Q: What does r2SCAN-L give for Sc$_{Ta}$ (6-fold site) in Ta$_{3}$C$_{2}$ (R-3m) (1 in every 21 substituted) (remark: doubtful: it includes the strain energy of another functional's geometry)?
A: The substitution energy E$_{sub}$ is -0.97 eV.

Task: estimate the DFT-HSE06 result for Ta substituting for Nb in Zr5NbCN5 (P4/mmm) (1 in 4).
Answer: substitution energy E$_{sub}$ 0.23 eV

Q: What does DFT-r2SCAN give for Sn$_{Ga}$ (site 2 of 3) in Ga$_{2}$AlSb$_{3}$ (Pmm2) (1 in every 8 substituted) (remark: doubtful)?
A: The substitution energy E$_{sub}$ is 1.10 eV.

Task: estimate the r2SCAN+D3(BJ)-ATM result for F substituting for O in Na2LaO6I (R-3) (1 in 18) (remark: doubtful: it includes the strain energy of another functional's geometry).
Answer: substitution energy E$_{sub}$ -0.98 eV

Task: estimate the r2SCAN+SOC result for In$_{Pd}$ (12-fold site) in PdNi$_{2}$Ge$_{2}$ (P1) (1 in every 6 substituted) (remark: doubtful: it includes the strain energy of another functional's geometry).
Answer: substitution energy E$_{sub}$ 1.56 eV

Task: estimate the PET-MAD-S 1.6 (machine-learned potential) result for Zn$_{Cu}$ in Pt$_{2}$CuAl (Pmmm) (1 in every 8 substituted).
Answer: substitution energy E$_{sub}$ -0.67 eV

Q: What does optPBE-vdW give for Ni substituting for Pd in SrMg4Pd2 (P42/mnm) (1 in 8)?
A: The substitution energy E$_{sub}$ is 1.34 eV.

Task: estimate the DFT-HSE06 result for Ga substituting for Zn in BeZnS2 (I-42d) (1 in 8) (remark: doubtful: it includes the strain energy of another functional's geometry).
Answer: substitution energy E$_{sub}$ 2.12 eV

Task: estimate the BEEF-vdW result for Ti$_{Ba}$ (8-fold site) in tribarium silicate (I4/mcm) (1 in every 12 substituted).
Answer: substitution energy E$_{sub}$ 2.75 eV

Q: What does PET-OMat-S (machine-learned potential) give for Fe$_{Co}$ (next to 11 Co and 1 Si) in Co$_{8}$Si (I4/mmm) (1 in every 24 substituted)?
A: The substitution energy E$_{sub}$ is -0.03 eV.

Task: estimate the MACE-MPA-0 (machine-learned potential) result for C$_{N}$ in ZrTiN (Pmn2$_{1}$) (1 in every 8 substituted).
Answer: substitution energy E$_{sub}$ 1.72 eV

Task: estimate the AM05 result for Sb$_{Bi}$ in Cu$_{2}$BiO$_{4}$ (C2/c) (1 in every 4 substituted) (remark: doubtful: it includes the strain energy of another functional's geometry).
Answer: substitution energy E$_{sub}$ 0.01 eV

Q: What does optB88-vdW give for Ta$_{In}$ in indium antimonide (1 in every 16 substituted) (remark: doubtful: it includes the strain energy of another functional's geometry)?
A: The substitution energy E$_{sub}$ is 2.44 eV.

Task: estimate the DFT-HSE06 result for Zn substituting for Al (site 1 of 2) in Al4AsSb3 (I-42m) (1 in 16).
Answer: substitution energy E$_{sub}$ 1.03 eV

Task: estimate the r2SCAN+SOC result for Hf$_{Al}$ (11-fold site) in Cu$_{2}$Al$_{3}$ (P-3m1) (1 in every 27 substituted) (remark: doubtful: it includes the strain energy of another functional's geometry).
Answer: substitution energy E$_{sub}$ 0.63 eV

Task: estimate the MS0 result for Bi$_{S}$ (next to 1 Co and 3 Cr) in Cr$_{4}$CoGaS$_{8}$ (F-43m) (1 in every 32 substituted) (remark: doubtful: it includes the strain energy of another functional's geometry).
Answer: substitution energy E$_{sub}$ 3.13 eV

Q: What does DFT-r2SCAN give for Te$_{Cl}$ (site 1 of 2) in Ag$_{2}$PbSnCl$_{6}$ (R3) (1 in every 24 substituted) (remark: doubtful)?
A: The substitution energy E$_{sub}$ is 2.28 eV.

Q: What does PET-OMAD-S (machine-learned potential) give for Ba substituting for Sr in Sr4SbAs (P4/mmm) (1 in 16)?
A: The substitution energy E$_{sub}$ is 0.11 eV.

Q: What does BEEF-vdW give for Al$_{Ni}$ in NiZrGeAs (P4/nmm) (1 in every 8 substituted) (remark: doubtful: it includes the strain energy of another functional's geometry)?
A: The substitution energy E$_{sub}$ is -0.01 eV.

Task: estimate the DFT-r2SCAN result for Ga substituting for Si in GdIr2Si2 (I4/mmm) (1 in 10) (remark: not the ground state).
Answer: substitution energy E$_{sub}$ 0.68 eV

Task: estimate the MACE-MPA-0 (machine-learned potential) result for Hf$_{Ba}$ in BaAu$_{3}$Si (C2/m) (1 in every 6 substituted).
Answer: substitution energy E$_{sub}$ 2.31 eV

Q: What does DFT-HSE06 give for Sb$_{Si}$ in Zr$_{3}$GeSi (C2/m) (1 in every 6 substituted)?
A: The substitution energy E$_{sub}$ is 0.50 eV.

Task: estimate the DFT-HSE06 result for Sc$_{Nb}$ in NbPt$_{6}$In (P4/mmm) (1 in every 4 substituted).
Answer: substitution energy E$_{sub}$ -1.70 eV

Q: What does DFT-PBEsol give for Al substituting for Sn in YScPd4Sn2 (R-3m) (1 in 8) (remark: doubtful)?
A: The substitution energy E$_{sub}$ is -0.18 eV.

Q: What does r2SCAN+D3(BJ) give for Sb substituting for Ti in TiMoSSe3 (P-6m2) (1 in 6)?
A: The substitution energy E$_{sub}$ is 4.48 eV.

Q: What does r2SCAN+D3(BJ)-ATM give for In substituting for Zn in Sc2ZnO4 (Fd-3m) (1 in 4)?
A: The substitution energy E$_{sub}$ is 1.52 eV.

Task: estimate the rVV10 result for Sb$_{Te}$ (site 1 of 3) in TiPt$_{2}$Se$_{3}$Te$_{3}$ (P3m1) (1 in every 12 substituted).
Answer: substitution energy E$_{sub}$ 0.10 eV

Q: What does DFT-PBEsol give for Ti$_{Sn}$ in Pd$_{6}$SnTe$_{2}$ (Cm) (1 in every 4 substituted)?
A: The substitution energy E$_{sub}$ is -0.56 eV.

Task: estimate the DFT-PBEsol result for Cd$_{Ag}$ in Ag$_{2}$HgSnS$_{2}$Te$_{2}$ (Fmm2) (1 in every 8 substituted).
Answer: substitution energy E$_{sub}$ -0.41 eV

Task: estimate the BEEF-vdW result for Cd$_{Cu}$ in Cu$_{2}$SnTe$_{3}$ (Cm) (1 in every 10 substituted) (remark: doubtful: it includes the strain energy of another functional's geometry).
Answer: substitution energy E$_{sub}$ -0.23 eV

Q: What does DFT-PBEsol give for Cd$_{Al}$ in ordered ZrIn$_{0.5}$Al$_{0.5}$ (I4/mmm) (1 in every 8 substituted)?
A: The substitution energy E$_{sub}$ is 0.45 eV.

Q: What does rev-vdW-DF2 give for Br$_{Si}$ in beta-molybdenum disilicide (1 in every 18 substituted) (remark: doubtful: it includes the strain energy of another functional's geometry)?
A: The substitution energy E$_{sub}$ is 4.60 eV.